We ran DFT (PBEsol) on boundary diffusion of O in hcp Ru along the (11-24)[1-100] symmetric tilt boundary (remark: the same calculation in r2SCAN missed its lab check) and found that its activation energy including any defect formation (along [1-100]) is 1.37 eV, its activation energy including any defect formation (along [22-4-3]) is 1.37 eV, its activation energy in the easiest direction minus the bulk's is 0.33 eV and its activation energy in the easiest direction minus the bulk's, plus the segregation energy is -1.76 eV.

When intergranular diffusion of Be along the Σ5 (210)[001] symmetrical tilt boundary in fcc Rh is calculated with RPBE (remark: the same calculation in r2SCAN missed its lab check), the activation energy including any defect formation (along [001]) is 1.59 eV, the activation energy including any defect formation (along [1-20]) is 2.16 eV, the activation energy in the easiest direction minus the bulk's is -1.19 eV and the activation energy in the easiest direction minus the bulk's, plus the segregation energy is -2.32 eV.